* beryllium-doped GaAs (F-43m) with a dopant concentration of 8.1×10²⁰ atoms/cm³ (3.7% of the gallium replaced), periodic charge-neutral doping, pristine r2SCAN lattice constants, SOC not included: r2SCAN meta-GGA (remark: the same calculation in HSE06 missed its lab check) theoretical change in the band gap on doping (between the host-like band edges) 0.028 eV
* amorphous ternary oxide containing gallium and zinc in a mole ratio of 1 to 1, Zn atom (neighbours O at 1.92, 1.95, 2.01 and 2.07 Å; nearest metal Zn at 2.73 Å; 4.29 Å from the defect) at interstitial H (charge 0; as H on metal; nearest metals Zn at 1.7 Å, Zn at 1.8 Å, Ga at 3.2 Å, Ga at 3.3 Å and Ga at 3.3 Å): HSE06 on r2SCAN geometries (remark: a learned potential made the glass; the structure isn't a minimum in HSE06; the isotropic part lacks core polarization; this form is never the stable one in HSE06) isotropic ⁶⁷Zn hyperfine coupling -6.0 MHz, principal ⁶⁷Zn hyperfine value (smallest in size) -5.4 MHz, principal ⁶⁷Zn hyperfine value (middle in size) -6.0 MHz, principal ⁶⁷Zn hyperfine value (largest in size) -6.7 MHz
* monoclinic P21/c HfO$_{2}$ with 6.25% cation-site Ca doping and 3.12% of O sites vacant for charge compensation, ε$_{xx}$ = ε$_{yy}$ = +2% referred to the polar phase's (001) plane, this phase's own lowest-energy orientation, one SQS realization, Hf$_{30}$Ca$_{2}$O$_{62}$: HSE06 on r2SCAN+rVV10 geometries (remark: not checked against measurements) theoretical band gap (counting any defect levels) 5.1 eV
* the aqueous cleavage of the Si-Cl bond of SiH2(SiH3)-Cl (a cluster model of silicon after a halogen's etch) by acid hydrolysis with H3O⁺, 3 further explicit waters, etchant at 1 mol/L, associative path: LC-ωPBE-D3(BJ)/SMD//B3LYP-D4 (remark: this method missed its lab check; probably too high, as the hydronium must stay beside the bond) Gibbs energy barrier at 25 °C (largest rise from the reactants or any minimum reached first) 68.7 kJ/mol, log10 of the Eyring rate per bond in s⁻¹ (25 °C, 1 mol/L of etchant) 0.8
* gas-phase dissociation GeMe3(StBu) → GeMe2(StBu) + CH3: r2SCAN-D4//ωB97X-D3(BJ) (remark: not checked against measurements) bond dissociation energy at 0 K 2.99 eV
* Co substituting for Si at the coincidence interface of B20 CoSi(001) with Ru(0001), one antisite atom per 0.96 nm², matched at 5:15 surface cells, rotated by 11.6°, Ru strained by 2.5% and -1.4%: RPBE (remark: not checked against measurements; an idealized interface, with no sites tried inside the Ru; the interface was relaxed in a higher electronic state) segregation energy from a substitutional site in bulk CoSi (negative if bound) (most stable site) -0.49 eV
* a single Nb adatom on one layer of pseudomorphic Nb on Mo(110): RPBE (remark: not checked against measurements; the added element's arrangement is assumed) hopping diffusion barrier in the easiest direction 0.260 eV
* gas-phase reaction SeH(NH2) → Se + NH3: CCSD(T)//PBE0-D3(BJ) (remark: not checked against measurements; the products need a change of spin) activation enthalpy at 298 K (one step) 153.8 kJ/mol
* P-doped silica glass (PSG, atomic P/Si = 1/8, Si$_{32}$P$_{4}$O$_{74}$ supercell), one HF molecule, bottleneck geometry for a single cell: centre to nearest atom of the empty glass 2.24 Å, ring composition 8 Si, 1 P and 9 O, shortest guest–glass separation H···O 1.51 Å: rev-vdW-DF2 on r2SCAN+rVV10 geometries (remark: not checked against measurements; the glass is a bond-switching model) barrier to permeation (highest point of the easiest path through the glass, relative to the free gas) 0.17 eV, barrier to diffusion (highest point of the easiest path through the glass, relative to the lowest site) 0.84 eV
* Si(100)-(2×1), with one H on each dimer atom, etch step (*Si)2Si(OH)2 + H2O(g) + NH3(g) → (*Si)Si(OH)3 + *SiH + NH3(g) (H2O breaking the Si-Si back bond, with NH3 as the proton's relay; once the site has reacted with 1 H2O), 1.18 nm² cell: rev-vdW-DF2//r2SCAN+rVV10 (remark: r2SCAN+rVV10 missed its lab check on barriers; a higher saddle may lie on the way; the saddle covers only part of the step) activation barrier (from the adsorbed state) 1.03 eV, transition-state energy (relative to the separated reactants) 0.02 eV, reverse barrier (from the adsorbed products) 1.23 eV
* unmodified GaN (10$\bar{1}$0) surface, ordered monolayer of the thiol C8H18S (R-SH → RS* + H*, R = octyl, H* on a surface anion), 4.06 × 10¹⁴ molecules/cm², 2 per cell: BEEF-vdW on rev-vdW-DF2 geometries (remark: this kind of calculation missed its lab check; such changes were mostly too negative) change in work function on coating (the step in the vacuum level, with no band bending) -0.75 eV
* a-InGaZnO$_{4}$ obtained at a quenching rate of 3 K ps⁻¹, O atom (bonded to 1 In, 1 Ga and 2 Zn; 3.92 Å from the defect) at interstitial H (charge +1; as a hydroxyl; nearest metals Ga at 2.5 Å, Zn at 2.7 Å, Zn at 2.7 Å, In at 2.8 Å and Zn at 2.8 Å): LAK on r2SCAN geometries (remark: such values missed their lab check; a learned potential made the glass) quadrupole coupling C_Q of ¹⁷O 2.77 MHz
* Ru(0001), with a quarter layer of O in hcp hollows (2×2), C atom (in C7H9; bonded to H and 2 C, and to Ru of the surface; C-C 1.43 to 1.45 Å, C-surface Ru 2.23 Å; one of 3 alike) of the adsorbed product of the step Ru(EtCp)2 → Ru(EtCp)* + EtCp*, coverage 0.99 per nm²: r2SCAN+rVV10 (remark: the product may have lower forms) bond length C-H 1.08 Å, height above the adsorbate-free surface's top heavy atom 1.1 Å
* Si$_{36}$F$_{8}$O$_{68}$ model of FSG (SiOF) containing 7 atom % F, reaction Si-F + NH3 → Si-NH2 + HF of one molecule with one Si-F bond, at one 1.58 Å bond picked for a low transition state, with the attacked Si bonded to F at 1.58, O at 1.60, O at 1.61 and O at 1.62 Å, and the leaving F to Si at 1.58 Å, the 2nd of 2 such: r2SCAN+rVV10 (remark: the glass is a bond-switching model; other bonds change too; the highest of 2 saddles; rough, as the saddle's unstable mode wasn't resolved) zero-point correction to the transition-state energy (relative to the free gas and the empty glass) 0.03 eV
* Ni5Al3 [Cmmm], stoichiometric crystal, with the a axis shorter than b: r2SCAN + transition-state theory with r2SCAN vibrations (remark: this method missed its lab check on diffusion in compounds; a lower path may exist) Arrhenius activation energy at 300 °C of the net-transport (not tracer) diffusivity of Al (along c) 2.97 eV, log10 of the net-transport (not tracer) diffusivity of Al in cm²/s at 100 °C (along c) -41.1, log10 of the net-transport (not tracer) diffusivity of Al in cm²/s at 300 °C (along c) -27.1, log10 of the net-transport (not tracer) diffusivity of Al in cm²/s at 400 °C (along c) -23.2, prefactor of the net-transport (not tracer) diffusivity of Al (along c) 0.1 cm²/s, activation volume of the net-transport (not tracer) diffusivity of Al (along c) 0.70 atomic volumes
* gas-phase dissociative ionization e⁻ + GeEt3Cl → GeEt3 + Cl⁺ + 2 e⁻: ωB97M-V//ωB97X-D3(BJ) (remark: not checked against measurements) thermochemical threshold energy at 0 K 17.53 eV
* gaseous CuCp2, name: bis(cyclopentadienyl)copper: r2SCAN-D4//ωB97X-D3(BJ) (remark: not checked against measurements) vertical ionization energy 6.74 eV, adiabatic ionization energy (the cation is rearranged) 6.63 eV, vertical electron affinity 1.28 eV, anion vertical detachment energy (the anion is rearranged) 2.09 eV
* adsorbed CH$_{2}$C(O)CHC(CH$_{2}$)O on Rh(111) with preadsorbed I at 3.0 atoms/nm², 1.01 nm² surface supercell: rev-vdW-DF2 net Bader charge on the adsorbate -0.88 e, work function change on adsorption -0.03 eV, highest harmonic wavenumber of the adsorbate 3113 cm-1
* SiTi [No. 62], $\mathrm{C_{i}}$ center, C at its preferred site, with 2 Si and 4 Ti in its coordination shell: r2SCAN meta-GGA (remark: rough, from a coarse k-mesh) relaxation volume 5.4 Å³
* CO adsorbed on bare anatase TiO2(101), coverage 0.86 per nm², intact: r2SCAN+rVV10 deformation energy of the surface 0.05 eV, deformation energy of the adsorbate 0.00 eV, interaction energy of the deformed adsorbate and surface -0.56 eV, nonlocal dispersion term of the adsorption energy -0.12 eV, zero-point energy change on adsorption 0.05 eV, highest harmonic wavenumber of the adsorbate 2238 cm-1
* Al substituting for Ni at the coincidence interface of NiAl(110) with Ta-terminated WC-type TaN(0001), one antisite atom per 1.51 nm², matched at 13:20 surface cells, rotated by 16.1°, TaN strained by 1.5% and -0.6%: r2SCAN meta-GGA (remark: not checked against measurements; an idealized interface, with no sites tried inside the TaN) segregation energy from a substitutional site in bulk NiAl (negative if bound) (most stable site) -0.95 eV
* H⁻ production by DEA to gas-phase C$_{2}$HF$_{5}$ with C$_{2}$F$_{5}$ as the neutral fragment, parent molecule: pentafluoroethane: r2SCAN-D4//ωB97X-D3(BJ) (remark: not checked against measurements) thermochemical threshold energy at 0 K 3.44 eV
* gas-phase ion-pair formation e⁻ + SiMe2(OSiMe3)2 → (CH3)2SiOSi(CH3)2OSi(CH3)3⁺ + CH3⁻ + e⁻, parent molecule: octamethyltrisiloxane: B2GP-PLYP-D3(BJ)//ωB97X-D3(BJ) (remark: not checked against measurements) thermochemical threshold energy at 0 K 9.53 eV
* monoclinic P21/c Hf$_{0.5}$Zr$_{0.5}$O$_{2}$ with 9.38% cation-site Ni doping and 4.69% of O sites vacant for charge compensation, fully relaxed Zr$_{15}$Hf$_{14}$Ni$_{3}$O$_{61}$ supercell, one special quasi-random structure: r2SCAN+rVV10 density 7.542 g/cm³, effective polar phonon frequency 346 cm-1